Calculated properties

* inward diffusion of N at the Ni/Si-terminated NiSi(111) surface, axes b < a < c, the most weakly bound atom of an adsorbed layer of 10.4 N atoms/nm² (8 per cell), with the others left on the surface, from its most stable site up to 2.15 Å deep to that 2.15 to 4.3 Å deep: rev-vdW-DF2 + harmonic transition-state theory (remark: not checked against measurements; a whole plane shifted sideways, so it may depend on the slab's size; metastable, as a structure with a displaced host atom lies lower) log₁₀ rate constant (s⁻¹) at 200 °C -6.4, log₁₀ rate constant (s⁻¹) at 300 °C -3.0, log₁₀ rate constant (s⁻¹) at 400 °C -0.6